First-principles data

We ran PBEsol on MnPtNi₂ (No. 25) (-1% biaxial strain in the (001) plane) and found that its net moment is 1.22 μB per atom.
When a 2D sheet of NiSe is calculated with LDA, the net moment is 0.30 μB per atom.
When Ti₄IrCo₆Ge₆ (No. 229) is calculated with PBE, the net moment is 0.00 μB per atom.
When NbMo₂ReS₈ (No. 187) is calculated with PBEsol, the net moment is 0.03 μB per atom.